First-principles data

Calculations on an unsupported (010) nanosheet comprising 2 cationic layers of orthorhombic Pbcn-ZrO2 (indexed on a 5.0 × 5.6 × 5.2 Å cell, bare) with HSE06 on r2SCAN+rVV10 geometries (remark: not checked against measurements) yield an energy of the crystal that it was cut from relative to the bulk monoclinic (P21/c) phase of 112.1 meV per cation.
Calculations on a free-standing (011) film of 8 cation layers cut from polar orthorhombic (Pca21) HfO2 (polar axis c, 1×2 cell, with 1 × (F⁻ added on the positive face and O replaced by F on the negative face) per 74 Å² cell) with LDA on r2SCAN+rVV10 geometries (remark: not checked against measurements) yield an energy of the crystal that it was cut from relative to the bulk monoclinic (P21/c) phase of 48.6 meV per cation and a vacuum level at the polarization's positive face minus that at its negative face of -0.37 eV.
With PBEsol on r2SCAN+rVV10 geometries, we obtain for an unsupported (010) nanosheet comprising 2 cationic layers of orthorhombic Pbcn-Hf0.5Zr0.5O2 (indexed on a 4.9 × 5.7 × 5.2 Å cell, Hf and Zr in alternate planes, bare) (remark: not checked against measurements) an energy of the crystal that it was cut from relative to the bulk monoclinic (P21/c) phase of 146.2 meV per cation.